Compound	System	Method	Remark	log10 of the Ru(0001)/HfO2 uptake rate ratio at 150 °C	log10 of the Ru(0001)/HfO2 uptake rate ratio at 250 °C	log10 of the Ru(0001)/HfO2 uptake rate ratio at 350 °C
clean (0001) surface of ruthenium in comparison with amorphous HfO2 bearing 6.7 OH per square nanometer	initial uptake of tetrakis(dimethylamido)hafnium after the inhibitor benzaldehyde (100 Pa; a full layer wherever it stays), precursor pressure of 10 Pa	transition-state theory on r2SCAN+rVV10 (no better than guessing on published processes)	this method missed its lab check on sticking probabilities; first steps on ideal surfaces, not a film's selectivity; one patch of a glass that a learned potential made; this approach missed its lab check on selectivity; uptake on Ru(0001) may be too high	-3.0	-4.4	-5.4